First-principles data

crystal  system  method  remark  avg. bond length (stretching bonds) [Å]
α-cristobalite SiO2(101) slab bearing 4.9 single silanols (≡Si-OH) per square nanometer of surface  band of the antisymmetric N-C stretch of CH3 bonded to N (mixed with the rock of CH3 bonded to N; 2 modes per cell) at the reacting site after the step O-SiMe3* + SiH(NMe2)3 → O-SiH(NMe2)2* + SiMe3(NMe2) (earlier: SiMe3(NMe2) binds at O-H and loses NMe2 as HNMe2), cell covering 1.6 square nanometres  DFT-PBEsol  the product may have lower forms  1.454
amorphous Si3N4 with 4.3 F and 4.3 NH per nm²  band of the N-H stretch of hydrogen-bonded NH bonded to two Si (2 modes per cell), cell covering 1.2 square nanometres  DFT-PBEsol  one small patch, and a learned potential made the glass  1.025